At the SCAN level, Hf4AlGeC2 in P-6m2 (remark: doubtful: it includes the strain energy of another functional's geometry) shows an energy of formation of -0.9 eV/atom.
At the GGA-PBEsol level, N$_{3}$Sc$_{2}$Y in C2/m (remark: doubtful: it includes the strain energy of another functional's geometry) shows an energy of formation of -2.0 eV/atom.
At the SevenNet-0 (machine-learned potential) level, hexagonal FeTe in P63/mmc (started as P63/mmc) shows an energy of formation of 0.0 eV/atom.
At the vdW-DF level, Ga$_{3}$In$_{2}$P$_{5}$ in C2 shows an energy of formation of -0.4 eV/atom.
According to GGA-PBE, Al$_{2}$Pd$_{2}$Sm in I4/mmm has an energy of formation of -0.8 eV/atom.
According to BLYP, Ag$_{2}$CuSn in P3m1 (remark: doubtful: it includes the strain energy of another functional's geometry) has an energy of formation of 0.2 eV/atom.
According to GGA-PBEsol, Bi$_{2}$Cd$_{3}$ in Pn$\bar{3}$m has an energy of formation of 0.2 eV/atom.
At the GGA-PBE level, AlO$_{4}$V in Cmmm shows an energy of formation of -2.5 eV/atom.